formula & case & functional & remark & result \\
\hline
α-cristobalite SiO$_{2}$ (101) slab, OCH$_{3}$ coverage 4.9 nm⁻² & etch step (*O)3Si(OCH3) + H2O(g) → (*O)2Si(OCH3)(OH) + *OH (H2O breaking the Si-O back bond), computational cell spanning 1.63 nm² in the surface plane & transition-state theory on HSE06-D3(BJ)//r2SCAN+rVV10 & r2SCAN+rVV10 missed its lab check on barriers & log10(r/s⁻¹) for barrier crossing per vacant site from the gas at 1 Torr and 25 °C -21.7; log10(r/s⁻¹) for barrier crossing per vacant site from the gas at 1 Torr and 250 °C -11.6; log10(r/s⁻¹) for barrier crossing per vacant site from the gas at 1 Torr and 600 °C -6.2; log₁₀[k(25 °C)/s⁻¹] for reaction from the adsorbed complex -17.1; log₁₀[k(250 °C)/s⁻¹] for reaction from the adsorbed complex -4.7; log₁₀[k(600 °C)/s⁻¹] for reaction from the adsorbed complex 1.8 \\
Si(110), with one H on each top Si atom & etch step (*Si)Si(OH)3 + H2O2(g) → *Si(OH) + Si(OH)4(g) (H2O2 breaking the last Si-Si back bond; once the site has reacted with 2 H2O), 1.25 nm² cell & transition-state theory on HSE06-D3(BJ)//r2SCAN+rVV10 & r2SCAN+rVV10 missed its lab check on barriers; a lower path may exist & log10(r/s⁻¹) for barrier crossing per vacant site from the gas at 1 Torr and 25 °C -12.9; log10(r/s⁻¹) for barrier crossing per vacant site from the gas at 1 Torr and 250 °C -7.0; log10(r/s⁻¹) for barrier crossing per vacant site from the gas at 1 Torr and 600 °C -3.7; log₁₀[k(25 °C)/s⁻¹] for reaction from the adsorbed complex -9.7; log₁₀[k(250 °C)/s⁻¹] for reaction from the adsorbed complex -0.6; log₁₀[k(600 °C)/s⁻¹] for reaction from the adsorbed complex 4.2 \\
H/Ge(111) & reaction Ga(CH3)3(g) + H* → Ga(CH3)2* + CH4(g) (exchange with a surface group; the two bonds swap partners) at a surface Ge atom, cell cross-section 1.25 nm² parallel to the surface & transition-state theory on HSE06-D3(BJ)//r2SCAN+rVV10 & not checked against measurements & log10(rate/s⁻¹) per free site from the gas at 1 Torr, 300 °C -4.5; log10(rate/s⁻¹) per free site from the gas at 1 Torr, 400 °C -3.8; log10(rate/s⁻¹) per free site from the gas at 1 Torr, 500 °C -3.3; lg(k/s⁻¹), adsorbed state → TS, at 300 °C 3.0; lg(k/s⁻¹), adsorbed state → TS, at 400 °C 4.3; lg(k/s⁻¹), adsorbed state → TS, at 500 °C 5.3 \\
β-phase Si$_{3}$N$_{4}$(0001) at coverages of 6.0 NH$_{2}$ nm⁻² and 6.0 NH nm⁻² & reaction N-Zr(NH2)2(NMe2)* + NH3 → N-Zr(NH2)3* + HNMe2 (co-reactant's ligand exchange; following N-H* + Zr(NMe2)4 → N-Zr(NMe2)3* + HNMe2 and then N-Zr(NMe2)3* + NH3 → N-Zr(NH2)(NMe2)2* + HNMe2 and then N-Zr(NH2)(NMe2)2* + NH3 → N-Zr(NH2)2(NMe2)* + HNMe2; the grafted Zr is bonded to one N, one NH and one NH2 of the surface), calculated in a cell of 1.50 square nanometers & transition-state theory on r2SCAN+rVV10 & this method missed its lab check on barriers; the products lie above the transition state & log10(r/s⁻¹) per free site from the gas at 1 Torr and 100 °C 1.0; log10(r/s⁻¹) per free site from the gas at 1 Torr and 200 °C 1.2; log10(r/s⁻¹) per free site from the gas at 1 Torr and 300 °C 1.3; log10(r/s⁻¹) per free site from the gas at 1 Torr and 400 °C 1.5; log10(k$_{f}$/s⁻¹) at 100 °C starting from the adsorbed pre-reaction complex 3.3; log10(k$_{f}$/s⁻¹) at 200 °C starting from the adsorbed pre-reaction complex 5.3 \\
fluorinated monoclinic ZrO$_{2}$($\bar{1}$11) surface at a F coverage of 18.0 nm⁻² & ligand transfer F* + In(CH3)3 → CH3* + InF(CH3)2, which hands CH3 to a top Zr atom (originally bonded to 5 F and 3 O), simulation cell with a 1.33 nm² cross-section parallel to the surface & transition-state theory on RPBE//r2SCAN+rVV10 & r2SCAN+rVV10 missed its lab check on barriers; a lower path may exist; the products lie above the transition state; the starting site has a lower form; the surface is metastable, as it has a lower form & log10(rate/s⁻¹) per free site, from the gas at 1 Torr and 150 °C -13.8; log10(rate/s⁻¹) per free site, from the gas at 1 Torr and 250 °C -11.3; log10(rate/s⁻¹) per free site, from the gas at 1 Torr and 350 °C -9.6 \\
H-terminated Si$_{0.5}$Ge$_{0.5}$(100)-(2×1) with one H per dimer atom & etch step H2O2(g) → H2O (near the surface, with no covalent bond to it) + O (on a further Ge and its neighbour Si), with the surface's Ge-Si parted (the first reaction of H2O2 near the Si-Si back bond of (*GeH)(*Si)2SiH), near the site: one Si that starts bonded to Si at 2.35, Ge at 2.38, Ge at 2.40 and Ge at 2.41 Å, 1.22 nm² cell & transition-state theory on rev-vdW-DF2//r2SCAN+rVV10 & r2SCAN+rVV10 missed its lab check on barriers; a structure isn't fully relaxed; another bond may react more easily; one random arrangement of the alloy & log10(r/s⁻¹) for barrier crossing per vacant site from the gas at 1 Torr and 25 °C 0.3; log10(r/s⁻¹) for barrier crossing per vacant site from the gas at 1 Torr and 250 °C 1.4; log10(r/s⁻¹) for barrier crossing per vacant site from the gas at 1 Torr and 600 °C 2.1; log₁₀[k(25 °C)/s⁻¹] for reaction from the adsorbed complex 5.7; log₁₀[k(250 °C)/s⁻¹] for reaction from the adsorbed complex 8.5; log₁₀[k(600 °C)/s⁻¹] for reaction from the adsorbed complex 10.0 \\